DFT results

hydroxylated (101) face of α-cristobalite SiO₂ with 4.9 OH nm⁻² present as single silanols, band of the Si-O stretch of OH bonded to Si (mixed with the motion of the slab's own bonds; 3 modes per cell) at the reacting site after the step O-HfCl3* + O → O-HfOCl2* + Cl (earlier: HfCl4 binds at O-H and loses Cl as HCl), 1.6 nm² supercell | rev-vdW-DF2 (remark: such values missed their lab check in r2SCAN+rVV10; the product may have lower forms) | harmonic wavenumber (intensity-weighted mean) 958 cm-1